* Cd3NpO6 (R-3): r²SCAN nearest-neighbour bond length d(Np–O) 2.07 Å, nearest-neighbour bond length d(Cd–O) 2.22 Å
* C₁₈H₉F₄NO₂ (#2): r²SCAN+rVV10 nearest-neighbour bond length d(C–H) 1.08 Å, nearest-neighbour bond length d(O–N) 1.22 Å, nearest-neighbour bond length d(C–F) 1.32 Å, smallest carbon–carbon separation d_min 1.38 Å